At the GGA-PBEsol level, the cobalt tin oxide CoSnO3 in #148 shows a DOS within ~0.2 eV of EF of 0.736 states/eV per atom, a spin polarization around the Fermi energy of -99.20 % and a largest local magnetic moment (spin contribution) of 2.540 μ_B. At the AM05+SOC level, B2 TiCu (remark: doubtful: a missing or small moment may come from starting with too little spin, or none) shows a DOS within ~0.2 eV of EF of 1.891 states/eV per atom. According to HSE, intermetallic ScHfZr3 in #8 has a DOS within ~0.2 eV of EF of 1.146 states/eV per atom. At the HSE level, P2O2Se in #139 shows a DOS within ~0.2 eV of EF of 0.074 states/eV per atom. At the vdW-DF-C09 level, the zinc scandium sulfide Zn3ScS4 in #65 shows a DOS within ~0.2 eV of EF of 0.344 states/eV per atom. At the DFT-LDA level, the barium platinum arsenide BaPt2As in #122 (-3% uniaxial strain along [110], other dimensions held) shows a DOS within ~0.2 eV of EF of 0.271 states/eV per atom and a tension-positive uniaxial stress of -3.166 GPa. At the MS0 level, intermetallic Y2RhAuAl4 in #38 shows a DOS within ~0.2 eV of EF of 0.391 states/eV per atom. According to mBEEF, BaLa2Ag3 in P4/mmm has a DOS within ~0.2 eV of EF of 0.843 states/eV per atom. According to r²SCAN, intermetallic TaAgCu2 in #139 (on the lattice of TaRuCu2) has a DOS within ~0.2 eV of EF of 0.751 states/eV per atom, a mean carrier speed at the Fermi energy of 3.370 10⁵ m/s, a Drude plasma energy ħω_p averaged over directions of 4.771 eV, an intraband plasma energy for polarisation parallel to the basal plane of 5.372 eV, a free-carrier plasma energy in the c direction of 3.248 eV and a product of resistivity and electron mean free path, averaged over directions of 9.735 10⁻¹⁶ Ω m². At the r²SCAN level, the gold tin antimonide Au2SnSb in #166 (-1.5% biaxial strain in the (11-20) plane) shows a DOS within ~0.2 eV of EF of 0.445 states/eV per atom, a mean carrier speed at the Fermi energy of 10.59 10⁵ m/s, an E_strain of 3.367 meV atom⁻¹ and an average in-plane stress (tensile positive) of -1.588 GPa. According to GGA-PBEsol, the titanium tin platinum selenide TiSnPtSe6 in #156 (+3.6% biaxial strain in the (0001) plane) has a DOS within ~0.2 eV of EF of 0.293 states/eV per atom. At the r2SCAN+SOC level, intermetallic HfZr2 in #139 shows a DOS within ~0.2 eV of EF of 1.412 states/eV per atom and a mean carrier speed at the Fermi energy of 3.669 10⁵ m/s. At the DFT-LDA level, intermetallic Y3Co2Ga in #123 (on the lattice of Sc3Co2Ga) shows a DOS within ~0.2 eV of EF of 0.614 states/eV per atom. According to r²SCAN, TaTi3Si2Ge2 in #47 has a DOS within ~0.2 eV of EF of 0.545 states/eV per atom. At the rSCAN level, the silver antimonide Ag3Sb in #59 shows a DOS within ~0.2 eV of EF of 0.194 states/eV per atom. At the DFT-LDA level, CoTe in P63/mmc shows a DOS within ~0.2 eV of EF of 0.746 states/eV per atom and a mean carrier speed at the Fermi energy of 3.920 10⁵ m/s. At the BLYP level, intermetallic TaZr2 in #65 (on the lattice of TaNb2) shows a DOS within ~0.2 eV of EF of 1.491 states/eV per atom. According to MS1, Ru2Ni3Ag in P4/mmm (on the lattice of Fe2Ni3Ag) has a DOS within ~0.2 eV of EF of 0.986 states/eV per atom. At the DFT-LDA level, intermetallic MnPt2Ni2 in #12 (remark: not the ground state) shows a DOS within ~0.2 eV of EF of 1.580 states/eV per atom, a spin polarization around the Fermi energy of -3.62 % and a largest local magnetic moment (spin contribution) of 3.243 μ_B. At the LDA+SOC level, intermetallic TaNb2Mo3 in #123 shows a DOS within ~0.2 eV of EF of 0.593 states/eV per atom. According to optB88-vdW, intermetallic MgSn5 in #189 (+2.25% uniaxial strain along [0001]) has a DOS within ~0.2 eV of EF of 0.535 states/eV per atom and a tension-positive uniaxial stress of 0.995 GPa. According to HSE, Nb3W5 in Im-3m has a DOS within ~0.2 eV of EF of 0.436 states/eV per atom. According to GGA-PBEsol, intermetallic RhPt2Zn in #65 has a DOS within ~0.2 eV of EF of 0.760 states/eV per atom, a mean carrier speed at the Fermi energy of 5.158 10⁵ m/s, a G_VRH of 105.6 GPa, an aggregate Young's modulus Y (VRH) of 277.7 GPa, a Hill-averaged Poisson ratio of 0.315 and a vL (polycrystal) of 4.881 km s⁻¹. At the HISS level, intermetallic V2Mo in #69 shows a DOS within ~0.2 eV of EF of 0.811 states/eV per atom and a mean carrier speed at the Fermi energy of 5.402 10⁵ m/s.